Simulation summary

r2SCAN run on Fe2TiZr (space group Fm-3m) finished: unscreened plasma energy of free electrons = 5.61 eV, lowest plasmon = 14.78 eV, sunlight absorbed by an opaque piece = 42 %, daylight through a 10 nm film = 23 %, mean interband ε2 from 800 to 2500 nm = 22
r2SCAN run on GaZnCu14 (space group Amm2) finished: states at the Fermi level per eV per atom of its element (Cu 3d) = 0.10, states at the Fermi level per eV per atom of its element (Zn 3d) = 0.010, states at the Fermi level per eV per atom of its element (Ga 4s) = 0.087, states at the Fermi level per eV per atom of its element (Ga 4p) = 0.47